Computed values

Ca2NF [R-3m] was studied in HSE06 hybrid DFT, where its calculated least direct gap equals 3.11 eV, its density equals 3.03 g/cm³ and its energy above competing phases equals -58 meV/atom.

Within r²SCAN+rVV10, Y4CoTe [Pnma] is found to have a formation energy of -0.55 eV/atom.